Relaxed structures from a DFT study of the step MoO2Cl2 → MoOCl2* + O* on bare Al(111)

They can include metastable forms, forms that only their symmetry keeps from distorting, and reference structures, such as a clean host or a free molecule. Many lattices were held, and may come from another functional. Learned potentials proposed many of the starting structures, and made any amorphous part.

A slab (64 Al, 2 Cl, 1 Mo and 2 O atoms, net moment 1.1 μB), relaxed in r2SCAN+rVV10 with the first 32 atoms held:
69
Lattice="11.281 0 0 -5.6405 9.7696 0 0 0 20" pbc="T T F"
Al 0 1.628 4.75
Al 2.82 1.628 4.75
Al 5.641 1.628 4.75
Al 8.461 1.628 4.75
Al -1.41 4.071 4.75
Al 1.41 4.071 4.75
Al 4.23 4.071 4.75
Al 7.051 4.071 4.75
Al -2.82 6.513 4.75
Al 0 6.513 4.75
Al 2.82 6.513 4.75
Al 5.641 6.513 4.75
Al -4.23 8.956 4.75
Al -1.41 8.956 4.75
Al 1.41 8.956 4.75
Al 4.23 8.956 4.75
Al 1.41 0.814 7.053
Al 4.23 0.814 7.053
Al 7.051 0.814 7.053
Al 9.871 0.814 7.053
Al 0 3.257 7.053
Al 2.82 3.257 7.053
Al 5.64 3.257 7.053
Al 8.461 3.257 7.053
Al -1.41 5.699 7.053
Al 1.41 5.699 7.053
Al 4.23 5.699 7.053
Al 7.051 5.699 7.053
Al -2.82 8.141 7.053
Al 0 8.141 7.053
Al 2.82 8.141 7.053
Al 5.641 8.141 7.053
Al 7.102 2.432 9.331
Al 4.208 2.453 9.336
Al -0.019 4.868 9.328
Al 5.64 4.894 9.327
Al -1.412 7.328 9.337
Al 1.402 7.334 9.323
Al 4.229 7.353 9.346
Al 0.005 9.751 9.295
Al 0.004 0.017 9.379
Al 8.45 0.026 9.374
Al 2.842 0.065 9.413
Al 1.39 2.441 9.358
Al 9.846 2.435 9.363
Al 2.805 4.881 9.356
Al 8.456 4.89 9.358
Al -4.228 7.363 9.359
Al 5.662 1.672 11.458
Al 7.046 4.094 11.635
Al 0.01 6.394 11.616
Al 2.812 6.53 11.603
Al -1.394 8.868 11.633
Al 1.368 8.898 11.64
Al -0.037 1.602 11.671
Al -1.445 4.048 11.662
Al 1.397 3.994 11.681
Al 4.255 4.084 11.674
Al -2.822 6.504 11.667
Al 5.64 6.523 11.672
Al 4.217 8.946 11.676
Al -4.215 8.986 11.693
Al 8.466 1.628 11.932
O 2.851 3.234 12.499
Al 2.892 1.42 12.579
Mo 5.356 0.341 13.669
O 3.708 1.024 14.118
Cl 7.656 1.33 14.158
Cl 0.525 8.115 14.628

A slab (64 Al, 2 Cl, 1 Mo and 2 O atoms, net moment 1.1 μB), relaxed in rev-vdW-DF2 with the first 32 atoms held:
69
Lattice="11.281 0 0 -5.6405 9.7696 0 0 0 20" pbc="T T F"
Al 0 1.628 4.75
Al 2.82 1.628 4.75
Al 5.641 1.628 4.75
Al 8.461 1.628 4.75
Al -1.41 4.071 4.75
Al 1.41 4.071 4.75
Al 4.23 4.071 4.75
Al 7.051 4.071 4.75
Al -2.82 6.513 4.75
Al 0 6.513 4.75
Al 2.82 6.513 4.75
Al 5.641 6.513 4.75
Al -4.23 8.956 4.75
Al -1.41 8.956 4.75
Al 1.41 8.956 4.75
Al 4.23 8.956 4.75
Al 1.41 0.814 7.053
Al 4.23 0.814 7.053
Al 7.051 0.814 7.053
Al 9.871 0.814 7.053
Al 0 3.257 7.053
Al 2.82 3.257 7.053
Al 5.64 3.257 7.053
Al 8.461 3.257 7.053
Al -1.41 5.699 7.053
Al 1.41 5.699 7.053
Al 4.23 5.699 7.053
Al 7.051 5.699 7.053
Al -2.82 8.141 7.053
Al 0 8.141 7.053
Al 2.82 8.141 7.053
Al 5.641 8.141 7.053
Al 0.02 9.749 9.339
Al 8.471 0.023 9.422
Al 1.4 2.443 9.419
Al 4.218 2.448 9.405
Al 7.114 2.432 9.375
Al 9.862 2.438 9.416
Al -2.82 4.89 9.436
Al -0.017 4.876 9.384
Al 2.819 4.871 9.415
Al 5.655 4.893 9.388
Al -1.408 7.317 9.392
Al 1.413 7.323 9.373
Al 4.248 7.346 9.408
Al -4.218 7.361 9.435
Al 0.02 0.017 9.455
Al 2.846 0.063 9.47
Al 5.7 1.669 11.564
Al 2.85 6.501 11.707
Al -1.383 8.856 11.709
Al 1.412 8.878 11.721
Al -0.012 1.593 11.788
Al -1.424 4.037 11.788
Al 1.417 3.977 11.788
Al 4.299 4.063 11.786
Al 7.083 4.078 11.768
Al 0.036 6.377 11.768
Al -2.802 6.494 11.812
Al 5.673 6.51 11.819
Al 4.249 8.927 11.806
Al -4.187 8.977 11.818
Al 8.492 1.607 12.092
O 2.882 3.213 12.622
Al 2.9 1.386 12.727
Mo 5.4 0.296 13.74
O 3.767 0.975 14.254
Cl 7.682 1.205 14.323
Cl 0.578 7.957 14.509

A slab (64 Al, 2 Cl, 1 Mo and 2 O atoms, net moment 1.1 μB), relaxed in PBEsol with the first 32 atoms held:
69
Lattice="11.281 0 0 -5.6405 9.7696 0 0 0 20" pbc="T T F"
Al 0 1.628 4.75
Al 2.82 1.628 4.75
Al 5.641 1.628 4.75
Al 8.461 1.628 4.75
Al -1.41 4.071 4.75
Al 1.41 4.071 4.75
Al 4.23 4.071 4.75
Al 7.051 4.071 4.75
Al -2.82 6.513 4.75
Al 0 6.513 4.75
Al 2.82 6.513 4.75
Al 5.641 6.513 4.75
Al -4.23 8.956 4.75
Al -1.41 8.956 4.75
Al 1.41 8.956 4.75
Al 4.23 8.956 4.75
Al 1.41 0.814 7.053
Al 4.23 0.814 7.053
Al 7.051 0.814 7.053
Al 9.871 0.814 7.053
Al 0 3.257 7.053
Al 2.82 3.257 7.053
Al 5.64 3.257 7.053
Al 8.461 3.257 7.053
Al -1.41 5.699 7.053
Al 1.41 5.699 7.053
Al 4.23 5.699 7.053
Al 7.051 5.699 7.053
Al -2.82 8.141 7.053
Al 0 8.141 7.053
Al 2.82 8.141 7.053
Al 5.641 8.141 7.053
Al 0.014 9.751 9.314
Al 0.011 0.017 9.415
Al 8.457 0.024 9.407
Al 2.843 0.063 9.441
Al 1.4 2.442 9.398
Al 4.21 2.449 9.377
Al 7.108 2.433 9.355
Al 9.859 2.435 9.394
Al -2.821 4.887 9.396
Al -0.014 4.875 9.366
Al 2.813 4.879 9.384
Al 5.648 4.892 9.361
Al -1.407 7.315 9.367
Al 1.404 7.33 9.358
Al -4.22 7.361 9.401
Al 4.238 7.351 9.376
Al 5.684 1.68 11.514
Al 2.838 6.517 11.649
Al -0.005 1.595 11.729
Al -1.423 4.04 11.726
Al 1.415 3.992 11.738
Al 4.283 4.078 11.726
Al 7.074 4.082 11.706
Al 0.03 6.389 11.728
Al -2.811 6.488 11.736
Al 5.662 6.515 11.74
Al -1.399 8.851 11.655
Al 1.391 8.883 11.699
Al 4.24 8.937 11.74
Al -4.204 8.977 11.753
Al 8.488 1.614 11.992
Al 2.927 1.413 12.6
O 2.875 3.24 12.577
Mo 5.361 0.314 13.653
O 3.734 0.981 14.156
Cl 7.615 1.204 14.211
Cl 0.586 7.982 14.361
